DFT results

crystal & symmetry & case & theory & remark & result \\
\hline
VHfTaO6 & P42nm & - & LAK & - & maximum local spin moment 1.835 μ_B \\
NbIr8 & I4/mmm & - & SevenNet-0 (machine-learned potential) & - & lowest optical phonon frequency at Γ (imaginary shown as negative) 47.53 1/cm \\
Y2O2Te & I4/mmm & +2% biaxial strain in the (110) plane & r²SCAN & - & V/N 19.8 Å³/atom \\
SnPbSSe & P2/m & - & MACE-MPA-0 (machine-learned potential) & - & arithmetic mean of the Voigt and Reuss shear moduli 21.59 GPa; VRH Young's modulus 56.47 GPa; polycrystalline Poisson's ratio ν (Hill average) 0.308; vL (polycrystal) 3.445 km s⁻¹; transverse sound velocity vt of the polycrystalline aggregate 1.816 km s⁻¹; Debye characteristic temperature from elastic data 199.8 K \\
GeIn4STe6 & P-3m1 & - & r2SCAN+rVV10 & - & D(E) averaged from about 0.4 eV below to about 0.4 eV above EF 0.252 states/eV per atom \\
HfO2 (hafnium oxide) & P4_2/nmc & under uniaxial strain of +1.6% in the [110] direction, other dimensions fixed & GGA-PBEsol & - & longitudinal stress in uniaxial tension (+) or compression (−) 7.896 GPa \\
RbIBr & Cm & - & HISS & doubtful & conduction-band effective mass 0.42 m_e \\
KCdPS4 & I-4 & - & SevenNet-0 (machine-learned potential) & - & formation energy from the elements -0.63 eV per atom \\